Computed values

Calculations on the (110) surface of CeCuBi (F-43m) (4.8 Å film) with MACE-MPA-0 (machine-learned potential) yield a surface energy of 0.73 J/m2.

With PBE+rVV10L, we obtain for the (110) surface of W3Mo2 (C2/m) (4.2 Å film) (remark: doubtful: it includes the strain energy of another functional's geometry) a surface energy of 3.51 J/m2.